DFT results

At the SevenNet-0 (machine-learned potential) level, CuNiAl₃ (P3m1) shows an energy of formation of -0.4 eV per atom.

According to PBEsol, Nb₃Mo₃C₄ (P4mm) (+1.6% biaxial strain in the (001) plane, other dimensions held) has a density of states within about 0.2 eV of the Fermi level of 0.475 states/eV per atom, an energy relative to the unstrained cell of 12.67 meV/atom and a mean in-plane stress, positive in tension of 10.38 GPa.